compound & symmetry & system & functional & remark & result \\
\hline
zinc-blende cobalt mononitride & - & (110) biaxial strain, ε = +1% & DFT-HSE06 & - & density of states within about 0.2 eV of the Fermi energy 0.579 states/eV per atom; average Fermi velocity 6.039 10⁵ m/s \\
cubic TiIr$_2$Ge & Fm-3m, #225 & in the unit cell of FeIr$_2$Ge & DFT-r2SCAN & - & density of states within about 0.2 eV of the Fermi energy 1.530 states/eV per atom; average Fermi velocity 2.024 10⁵ m/s \\
tetragonal OsAl$_2$B$_2$ & P4/mbm, #127 & - & DFT-HSE06 & - & density of states within about 0.2 eV of the Fermi energy 0.149 states/eV per atom; shear modulus (VRH average) 132.1 GPa; E$_{VRH}$ 336.1 GPa; C11 592.8 GPa; C12 111.7 GPa; C13 90.31 GPa \\
orthorhombic Zn$_2$GaGe & Pmma, #51 & - & HISS & - & density of states within about 0.2 eV of the Fermi energy 0.302 states/eV per atom \\
orthorhombic ScSi$_2$ (scandium disilicide) & Cmcm, #63 & in the unit cell of ScGe$_2$ & DFT-PBEsol & - & density of states within about 0.2 eV of the Fermi energy 0.394 states/eV per atom \\
hexagonal NbMnAl & P6$_3$/mmc, #194 & - & DFT-r2SCAN & - & density of states within about 0.2 eV of the Fermi energy 0.550 states/eV per atom; spin polarization near the Fermi level 2.94 %; maximum site-projected spin moment 3.458 μ_B \\
tetragonal SrCoHgGa$_2$ & P4/mmm, #123 & - & optB88-vdW+SOC & - & density of states within about 0.2 eV of the Fermi energy 0.634 states/eV per atom \\
tetragonal ZrNi$_2$In$_5$ & I4/mmm, #139 & (001) biaxial strain, ε = +1% & DFT-r2SCAN & - & density of states within about 0.2 eV of the Fermi energy 0.365 states/eV per atom; elastic strain energy 1.821 meV/atom; mean in-plane stress (negative in compression) 1.524 GPa \\
NaCl-type mercuric selenide & - & pressurized to 1.5 GPa & rSCAN & - & density of states within about 0.2 eV of the Fermi energy 0.472 states/eV per atom; average Fermi velocity 6.082 10⁵ m/s \\
tetragonal CeTeF & P4/nmm, #129 & - & DFT (LDA) & - & density of states within about 0.2 eV of the Fermi energy 4.113 states/eV per atom; spin polarization near the Fermi level 97.93 %; maximum site-projected spin moment 0.904 μ_B \\
monoclinic La$_4$PTe$_2$S & P2/m, #10 & - & DFT-r2SCAN & - & density of states within about 0.2 eV of the Fermi energy 0.435 states/eV per atom; shear modulus (VRH average) 37.01 GPa; E$_{VRH}$ 93.64 GPa; Poisson's ratio (Hill) 0.265; polycrystalline longitudinal sound velocity 4.398 km s⁻¹; speed of sound (shear waves, polycrystal) 2.487 km s⁻¹ \\
tetragonal Ti$_2$Ir$_2$Co$_2$ZnGa & P-4m2, #115 & - & DFT-r2SCAN & - & density of states within about 0.2 eV of the Fermi energy 0.335 states/eV per atom; spin polarization near the Fermi level 62.30 %; shear modulus (VRH average) 72.90 GPa; E$_{VRH}$ 195.1 GPa; C11 336.2 GPa; C12 90.78 GPa \\
hexagonal BiTiO$_3$ & P6$_3$/mmc, #194 & - & PBEsol+SOC & - & density of states within about 0.2 eV of the Fermi energy 0.629 states/eV per atom \\
orthorhombic Mn$_3$CuAl$_4$ & Pmmm, #47 & - & MS-B86bl & - & density of states within about 0.2 eV of the Fermi energy 0.597 states/eV per atom; spin polarization near the Fermi level -42.09 %; maximum site-projected spin moment 2.314 μ_B \\
orthorhombic YZnAl & Imm2, #44 & - & DFT-r2SCAN & - & density of states within about 0.2 eV of the Fermi energy 0.591 states/eV per atom \\
Mg6BiSbN & F-43m & +2% biaxial strain in the (001) plane & DFT-HSE06 & - & density of states within about 0.2 eV of the Fermi energy 0.313 states/eV per atom \\
rhombohedral Y$_2$CoMnO$_6$ & R-3, #148 & - & DFT-r2SCAN & doubtful: the run may have ended in a false, metastable or unconverged electronic or spin state & density of states within about 0.2 eV of the Fermi energy 1.195 states/eV per atom; maximum site-projected spin moment 0.001 μ_B \\
trigonal CaPdPO$_6$ & P312, #149 & - & DFT-HSE06 & doubtful: the average over energy may be far from the value at the Fermi level itself, and can even change the other way & density of states within about 0.2 eV of the Fermi energy 0.432 states/eV per atom \\
B19 MoRh & - & +2.4% uniaxial deformation along [100], cell otherwise fixed & DFT-r2SCAN & - & density of states within about 0.2 eV of the Fermi energy 0.777 states/eV per atom; average Fermi velocity 5.274 10⁵ m/s; elastic strain energy 13.20 meV/atom; uniaxial stress (tension positive) 11.85 GPa \\
Nb3Co & P4/mmm & - & v2-sregTM & - & density of states within about 0.2 eV of the Fermi energy 0.763 states/eV per atom; average Fermi velocity 4.575 10⁵ m/s; spin polarization near the Fermi level 24.80 %; maximum site-projected spin moment 1.340 μ_B \\
monoclinic Zr$_2$Ta$_2$NbCo & C2/m, #12 & - & DFT-r2SCAN & doubtful: the average over energy may be far from the value at the Fermi level itself, and can even change the other way & density of states within about 0.2 eV of the Fermi energy 0.655 states/eV per atom \\
rhombohedral Sc$_2$AsS & R-3m, #166 & - & DFT-r2SCAN & - & density of states within about 0.2 eV of the Fermi energy 0.373 states/eV per atom; average Fermi velocity 6.301 10⁵ m/s \\
hexagonal Zr$_2$PbP & P6$_3$/mmc, #194 & - & BLYP & doubtful: the average over energy may be far from the value at the Fermi level itself, and can even change the other way & density of states within about 0.2 eV of the Fermi energy 0.758 states/eV per atom \\
V4ZnAlC2 & P-6m2 & +3% uniaxial strain along [1-100] & r2SCAN+D3(BJ) & - & density of states within about 0.2 eV of the Fermi energy 0.586 states/eV per atom; elastic strain energy 9.683 meV/atom; uniaxial stress (tension positive) 8.889 GPa \\
rhombohedral Sb$_3$Al$_2$P$_4$As & R3m, #160 & - & LAK & - & density of states within about 0.2 eV of the Fermi energy 0.086 states/eV per atom \\
orthorhombic Ti$_2$TaAl$_3$ & Cmmm, #65 & - & LDA (VWN) & - & density of states within about 0.2 eV of the Fermi energy 0.687 states/eV per atom \\
trigonal Pd$_2$Sn$_3$ & P-3m1, #164 & - & WC & - & density of states within about 0.2 eV of the Fermi energy 0.463 states/eV per atom \\
hexagonal YCo$_3$Ni$_2$ & P6/mmm, #191 & parallel spins & LDA+SOC & - & density of states within about 0.2 eV of the Fermi energy 1.350 states/eV per atom; maximum site-projected spin moment 1.382 μ_B \\
CaZn2Bi2 & P-3m1 & - & WC & - & density of states within about 0.2 eV of the Fermi energy 0.076 states/eV per atom \\
tetragonal MnGaAl & P4$_2$/mmc, #131 & - & LAK & - & density of states within about 0.2 eV of the Fermi energy 0.437 states/eV per atom; spin polarization near the Fermi level -26.61 %; maximum site-projected spin moment 2.528 μ_B \\
tetragonal NbW$_6$Mo & P4/mmm, #123 & - & optB86b-vdW & - & density of states within about 0.2 eV of the Fermi energy 0.393 states/eV per atom \\
TiWPt2Al4 & Pmm2 & -3% biaxial strain in the (001) plane, other dimensions held & DFT-HSE06 & - & density of states within about 0.2 eV of the Fermi energy 0.271 states/eV per atom \\